At the MACE-MPA-0 (machine-learned potential) level, RuPt2NiSi4 [Pm] shows an E_f of -0.64 eV per atom.
At the PBE+U level, CoCdGd4S8 [#216] shows an E_f of -1.78 eV per atom.
According to SevenNet-l3i5 (machine-learned potential), Sn3GeSe4 [#8] (remark: doubtful: it includes the strain energy of another functional's geometry) has an E_f of -0.37 eV per atom.
At the rev-vdW-DF2 level, HgSnSeTe [P-6m2] shows an E_f of -0.01 eV per atom.
According to PBE+U, Mn2Ni2MgO8 [#64] has an E_f of -1.57 eV per atom.
According to rev-vdW-DF2, WSnSe4 [#164] has an E_f of -0.21 eV per atom.
At the DFT (PBE) level, ruthenium monoaluminide [#198] (remark: doubtful: it includes the strain energy of another functional's geometry) shows an E_f of -0.44 eV per atom. Experimentally, RuAl (Pm-3m) has a formation enthalpy of -120 kJ/mol.
According to DFT (PBE), Co6TaTi [#123] (remark: doubtful: it includes the strain energy of another functional's geometry) has an E_f of -0.24 eV per atom.
According to r2SCAN meta-GGA, WSbO5 [#62] (remark: doubtful: it includes the strain energy of another functional's geometry) has an E_f of -1.66 eV per atom.
According to SevenNet-l3i5 (machine-learned potential), Pb3Zr [#139] has an E_f of 0.06 eV per atom.
According to DFT-LDA, PdCoGe [#129] (remark: doubtful: it includes the strain energy of another functional's geometry) has an E_f of -0.33 eV per atom.
According to PBE+D3(BJ), gallium monoselenide [#194] has an E_f of -0.41 eV per atom. In experiments on GaSe (phase not stated), the formation enthalpy is -161.2 kJ/mol.
According to PET-OMat-S+D3(BJ) (machine-learned potential), beta-diantimony tritelluride has an E_f of -0.08 eV per atom. As measured, Sb2Te3 (rhombohedral, R-3m) has a formation enthalpy of -56.5 kJ/mol (298 K).
According to DFT (PBE), TiHfS4 [#65] has an E_f of -1.31 eV per atom.
According to r2SCAN+D3(BJ), In2NCl [#160] (remark: doubtful: it includes the strain energy of another functional's geometry) has an E_f of -0.28 eV per atom.
According to r2SCAN+D3(BJ)+SOC, PtCs2Cl3F3 [#42] (remark: doubtful: it includes the strain energy of another functional's geometry) has an E_f of -1.97 eV per atom.